DFT-HSE06 predicts that vanadium (V, which isn't a vacancy) on Hf's site in monoclinic HfO2 in P21/c (net spin 0 μB at charge +1 and 1 μB at charge 0) (remark: the host also self-traps holes; such values missed their lab check) has an emission bandwidth at 0 K for hole capture by a center of charge 0 of 0.45 eV.
DFT-HSE06 predicts that Sb on N's site in beta-Si3N4 in P63/m (on the N site with 3 Si neighbours at a mean 1.74 Å, net spin 1 μB at charge -3 and 0 μB at charge -4) (remark: it has rearranged away from the named sites; one charge is never the lowest (negative U); an unsure charge correction; such values missed their lab check) has an emission bandwidth at 0 K for hole capture by a center of charge -4 of 0.46 eV.
HISS predicts that Os on Si's site in 4H-SiC in P63mc (on the hexagonal site of Si, net spin 0 μB at charge 0 and 1 μB at charge -1) (remark: such values missed their lab check) has an emission bandwidth at 0 K for hole capture by a center of charge -1 of 0.39 eV.